hydroxylated monoclinic ZrO2(-111), with 4.5 bridging OH per nm², tetrakis(dimethylamido)zirconium adsorbed on a full inhibitor layer of aniline (bound by aniline + OH* → C6H6N* + H2O; 2.3 per nm²), less one molecule per cell,, 1.33 nm² cell by r2SCAN+rVV10 -> minimum Zr(molecule)–O(surface) distance 2.41 Å, minimum N(molecule)–Zr(surface) distance 2.36 Å, Δz of the precursor's Zr from the undisturbed layer's top heavy atom, positive above it -1.1 Å, net molecular charge in the adsorbed state (Bader partitioning) 0.10 e